Calculated properties

Crystal & Space group & System & Method & Remark & Result & observed \\
\hline
BTO (BaTiO$_{3}$) & Amm2 & [010]–[100] shear strain: +4.5% & LDA & doubtful & directionally averaged hole effective mass (harmonic mean) 1.423 m_0 & - \\
InGa$_{2}$TeSe$_{2}$ & - & isolated sheet & WC & - & directionally averaged hole effective mass (harmonic mean) 0.225 m_0 & - \\
C$_{18}$H$_{10}$Cl$_{2}$O$_{2}$S$_{2}$ & P-1 & - & HSE06+D3(BJ) & doubtful & directionally averaged hole effective mass (harmonic mean) 5.923 m_0 & - \\
SrPb$_{2}$Te$_{3}$ & P-3m1 & - & LDA & - & directionally averaged hole effective mass (harmonic mean) 0.251 m_0 & - \\
titanite-type CaGe$_{2}$O$_{5}$ & C2/c & - & GGA-PBEsol & - & directionally averaged hole effective mass (harmonic mean) 2.582 m_0; median of the optical transition energies 9.475 eV & - \\
C$_{7}$H$_{7}$ClO$_{4}$ & P-1 & at 0.5 GPa & LDA & doubtful & directionally averaged hole effective mass (harmonic mean) 4.582 m_0 & - \\
rock-salt rubidium fluoride & - & - & WC & doubtful & directionally averaged hole effective mass (harmonic mean) 2.745 m_0 & - \\
CsInMo$_{2}$O$_{8}$ & P-3m1 & uniaxial [11-20] strain of +1.2% & GGA-PBEsol & doubtful & directionally averaged hole effective mass (harmonic mean) 3.361 m_0 & - \\
C2H9N11O8 & C2/c & - & LDA & - & directionally averaged hole effective mass (harmonic mean) 5.625 m_0 & - \\
gallium(III) telluride (Ga$_{2}$Te$_{3}$) & I4$_{1}$md & in the unit cell of Al$_{2}$Te$_{3}$ & vdW-DF2 & - & directionally averaged hole effective mass (harmonic mean) 0.292 m_0 & unstrained Ga2Te3 (α, cubic, F-43m): hole mass 0.23 m_e \\
ordered Mg$_{0.375}$Hg$_{0.25}$Zn$_{0.375}$S & P3m1 & - & GGA-PBEsol & - & directionally averaged hole effective mass (harmonic mean) 0.488 m_0 & - \\
GaAlTe$_{3}$ & Cmc2$_{1}$ & - & LDA & - & directionally averaged hole effective mass (harmonic mean) 0.506 m_0 & - \\
cytosine monohydrate (C$_{4}$H$_{7}$N$_{3}$O$_{2}$) & - & - & LDA & - & directionally averaged hole effective mass (harmonic mean) 4.726 m_0 & - \\
C$_{34}$H$_{16}$ & P2$_{1}$/c & (001) plane strained biaxially by -0.75% & rVV10 & - & directionally averaged hole effective mass (harmonic mean) 2.440 m_0; E$_{strain}$ 0.058 meV atom⁻¹; average in-plane stress (tensile positive) -0.140 GPa & - \\
NaGeBiTe$_{3}$ & P3m1 & uniaxial [0001] strain of -1% & rMGGAC & - & directionally averaged hole effective mass (harmonic mean) 0.566 m_0 & - \\
AlBNP & C2/m & at 5 GPa & LDA & - & directionally averaged hole effective mass (harmonic mean) 0.553 m_0 & - \\
ScCsSe2O8 & P-3m1 & on the lattice of ScTlSe2O8 & mTASK & doubtful & directionally averaged hole effective mass (harmonic mean) 2.664 m_0 & - \\
Gd2CN2O2 & P-3m1 & - & r²SCAN & - & directionally averaged hole effective mass (harmonic mean) 3.539 m_0; highest spin magnetic moment among all atomic sites 6.915 μ_B & - \\
RbPH & P1 & on the lattice of CsPH & r²SCAN & doubtful & directionally averaged hole effective mass (harmonic mean) 2.821 m_0 & - \\
ZnSn3O4 & P4mm & - & rev-vdW-DF2 & - & directionally averaged hole effective mass (harmonic mean) 0.913 m_0 & - \\
BaAl$_{2}$ZrO$_{6}$ & P4/mmm & - & GGA-PBEsol & - & directionally averaged hole effective mass (harmonic mean) 2.029 m_0 & - \\
ordered Sr$_{0.5}$Ca$_{0.5}$O & R-3m & (0001) plane strained biaxially by +2% & GGA-PBEsol & - & directionally averaged hole effective mass (harmonic mean) 0.866 m_0; E$_{strain}$ 7.199 meV atom⁻¹; average in-plane stress (tensile positive) 3.892 GPa & - \\
NaInHfF$_{6}$ & P312 & - & r²SCAN & doubtful & directionally averaged hole effective mass (harmonic mean) 1.872 m_0 & - \\
Nb$_{2}$SbO$_{7}$F & Cmmm & - & LDA & - & directionally averaged hole effective mass (harmonic mean) 2.263 m_0 & - \\